First-principles data

1. Sc(N(CH3)2)3 adsorbed on Al/Sc-terminated Al3Sc(111) precovered with 10.3 H per nm², surface cell area 2.03 nm²: optB88-vdW//rev-vdW-DF2 (remark: the same calculation in rev-vdW-DF2 missed its lab check on clean surfaces; the surface itself rearranges) adsorption energy (negative if bound) -2.49 eV, change in adsorption energy from the clean surface (positive if weaker) 0.44 eV
2. Mo(CH2CHCH2)4 adsorbed on Mo(110) precovered with 11.4 O per nm², 1.75 nm² cell: r²SCAN+rVV10//rev-vdW-DF2 (remark: the same calculation in rev-vdW-DF2 missed its lab check on clean surfaces; the layer has a lower arrangement that the search missed) adsorption energy (negative if bound) -1.34 eV
3. RuCl2(CO)3 adsorbed on Ru(0001) precovered with 23.6 B per nm², 1.02 nm² cell: optB88-vdW//rev-vdW-DF2 (remark: the same calculation in rev-vdW-DF2 missed its lab check on clean surfaces; the surface itself rearranges; the layer has a lower arrangement that the search missed; the search may have missed a lower arrangement of the layer) adsorption energy (negative if bound) -2.61 eV
4. Ta(NMe2)5 adsorbed on hydroxylated β-Ga2O3(010), with 5.8 terminal OH and 5.8 bridging OH per nm², adsorbed without dissociation, 0.73/nm²: ωB97M-V//r²SCAN+rVV10 (remark: not checked against measurements) adsorption energy (negative if bound) -1.19 eV
5. AlHMe2 adsorbed on bare monoclinic ZrO2(-111), adsorbed without dissociation, 0.75/nm²: ωB97M-V//r²SCAN+rVV10 (remark: not checked against measurements; counts from the monomer, though the vapour can be largely dimers) adsorption energy (negative if bound) -2.71 eV
6. RhCl3 adsorbed on Rh(111) precovered with 23.8 B per nm², 1.01 nm² cell: rev-vdW-DF2 (remark: this method missed its lab check on clean surfaces; the surface itself rearranges; the layer rearranges into a lower form than its reference; an adsorbed state may be short-lived; it may split as it lands; the layer has a lower arrangement that the search missed) adsorption energy (negative if bound) -5.68 eV
7. Hf(NEtMe)4 adsorbed on fluorinated bixbyite Y2O3(111), with 3.1 bridging F per nm², adsorbed without dissociation, 0.52/nm²: HSE06-D3//r²SCAN+rVV10 (remark: not checked against measurements) adsorption energy (negative if bound) -2.45 eV
8. adsorbed SiH2I2 on CoSi(100) (mixed Co/Si termination, Cl precoverage 8.5 nm⁻²), surface cell area 1.17 nm²: rev-vdW-DF2 (remark: this method missed its lab check on clean surfaces; the surface itself rearranges; it may split as it lands) adsorption energy (negative if bound) -0.41 eV